First-principles data

## HfO₂/SiO₂/Si₀.₇₅Ge₀.₂₅(001) (channel strained to Si), Si atom (bonded to 1 H at 1.47 Å, 2 Si at 2.34 to 2.35 Å and 1 Ge at 2.39 Å; bonded to the added H; 4.6 Å into the Si0.75Ge0.25 from the Si0.75Ge0.25/SiO2 interface at the channel's upper face) at a Si vacancy with added 3 H (charge -1; 3.2 Å into the Si0.75Ge0.25 from the Si0.75Ge0.25/SiO2 interface at the channel's upper face) in a stack
r2SCAN ΔSCF on HSE06 geometries results
remark: atoms' shifts narrowly missed their lab check; one small model of the interface; the alloy is an ordered stand-in; the frozen core made Si's shifts 12% too large in test molecules
core-level Si 2p binding-energy shift (relative to the mean line inside the Si0.75Ge0.25 without the defect): -0.31 eV

## slab of Al₀.₂₅Ga₀.₇₅N with Si₃N₄-covered polar faces, Si atom (bonded to 3 N at 1.73 to 1.77 Å and 1 Si at 2.64 Å; 1.3 Å from the defect's centre; 3.3 Å into the amorphous Si3N4 from the interface at the N face (000-1) of Al0.25Ga0.75N) at an N vacancy (charge -1; 4.0 Å into the amorphous Si3N4 from the interface at the N face (000-1) of Al0.25Ga0.75N) in a stack
r2SCAN ΔSCF on HSE06 geometries results
remark: atoms' shifts narrowly missed their lab check; one small model of the interface; a bond of the stack has broken; the frozen core made Si's shifts 12% too large in test molecules
core-level Si 2p binding-energy shift (relative to the same atom without the defect): -0.66 eV

## pseudomorphic Si₀.₅Ge₀.₅ layer on the Si(001) substrate, Si atom (bonded to 3 Si at 2.35 to 2.42 Å; 3.5 Å from the defect's centre; 3.4 Å into the Si from the interface) at a Si vacancy (charge -2; 3.4 Å into the Si from the interface) in a stack
r2SCAN ΔSCF on HSE06 geometries results
remark: atoms' shifts narrowly missed their lab check; one small model of the interface; the frozen core made Si's shifts 12% too large in test molecules; includes this model's interface dipole
core-level Si 2p binding-energy shift (relative to the mean line inside the Si0.5Ge0.5 without the defect): -0.90 eV

## SiO₂/Si₀.₇₅Ge₀.₂₅(001) system with the in-plane lattice parameter fixed to that of Si, Si atom (bonded to 1 O at 1.68 Å, 2 Si at 2.34 to 2.46 Å and 1 Ge at 2.44 Å; 1.4 Å from the defect's centre; 0.9 Å into the amorphous SiO2 from the interface) at an O vacancy (charge 0; 1.8 Å into the amorphous SiO2 from the interface) in a stack
HSE06 ΔSCF results
remark: atoms' shifts narrowly missed their lab check; one small model of the interface; the alloy is an ordered stand-in; the frozen core made Si's shifts 12% too large in test molecules
core-level Si 2p binding-energy shift (relative to the same atom without the defect): -0.64 eV

## monoclinic HfO₂(001)/amorphous SiO₂ stack, Si atom (bonded to 1 H at 1.46 Å and 3 O at 1.60 to 1.66 Å; bonded to the added H; 1.4 Å into the amorphous SiO2 from the interface) at interstitial H (charge -1; 1.5 Å into the amorphous SiO2 from the interface) in a stack
r2SCAN ΔSCF on HSE06 geometries results
remark: atoms' shifts narrowly missed their lab check; one small model of the interface; atoms move off their sites; the frozen core made Si's shifts 12% too large in test molecules
core-level Si 2p binding-energy shift (relative to the same atom without the defect): -0.97 eV

## a-SiO₂/a-InGaZnO₄ stack, Si atom (bonded to 1 F at 1.57 Å and 3 O at 1.60 to 1.61 Å; bonded to the added F; 5.6 Å into the amorphous SiO2 from the other interface) at an O vacancy with added F (charge +1; 5.7 Å into the amorphous SiO2 from the interface) in a stack
r2SCAN ΔSCF on HSE06 geometries results
remark: atoms' shifts narrowly missed their lab check; one small model of the interface; the frozen core made Si's shifts 12% too large in test molecules
core-level Si 2p binding-energy shift (relative to the same atom without the defect): 0.49 eV